DFT results

r2SCAN meta-GGA run on Ga₅Ni₂La (Immm) finished: median phonon energy weighted by contribution to the resistivity at 77 K = 12 meV
PBEsol with spin–orbit coupling run on In₃CuPt₂La₃ (P6̄2m) finished: median phonon energy weighted by contribution to the resistivity at 77 K = 10 meV
PBEsol with spin–orbit coupling run on CoTa₄P (P4/mcc) finished: median phonon energy weighted by contribution to the resistivity at 77 K = 14 meV
r2SCAN meta-GGA run on Ga₂NiY (Cmcm) finished: median phonon energy weighted by contribution to the resistivity at 77 K = 13 meV
r2SCAN meta-GGA run on CaBe2Ge2-type Ni₂SmAs₂ finished: median phonon energy weighted by contribution to the resistivity at 77 K = 9.2 meV
r2SCAN meta-GGA run on Rh₂Ge (Pnma) finished: median phonon energy weighted by contribution to the resistivity at 77 K = 14 meV
r2SCAN meta-GGA run on Ni₃Mg₂P (R3̄m) finished: median phonon energy weighted by contribution to the resistivity at 77 K = 20 meV
r2SCAN meta-GGA run on Zr₉O₂N₄ (P3̄c1) finished: median phonon energy weighted by contribution to the resistivity at 77 K = 20 meV
r2SCAN meta-GGA run on NiAs-type SnCu finished: median phonon energy weighted by contribution to the resistivity at 77 K = 10 meV
r2SCAN meta-GGA run on half-Heusler BiNiMg finished: median phonon energy weighted by contribution to the resistivity at 77 K = 12 meV
r2SCAN meta-GGA run on C15 Mg₂La (Fd3̄m) finished: median phonon energy weighted by contribution to the resistivity at 77 K = 7.2 meV
PBEsol with spin–orbit coupling run on MnP-type ZrTe (Pnma) finished: median phonon energy weighted by contribution to the resistivity at 77 K = 12 meV
r2SCAN meta-GGA run on AgLaSrSi₃ (Fmmm) finished: median phonon energy weighted by contribution to the resistivity at 77 K = 14 meV
PBEsol with spin–orbit coupling run on PtB (P-3m1) finished: median phonon energy weighted by contribution to the resistivity at 77 K = 9.6 meV
PBEsol with spin–orbit coupling run on AlTa₂C MAX phase finished: median phonon energy weighted by contribution to the resistivity at 77 K = 17 meV
r2SCAN meta-GGA run on Nb₃Ge₂ (P4/mbm) finished: median phonon energy weighted by contribution to the resistivity at 77 K = 14 meV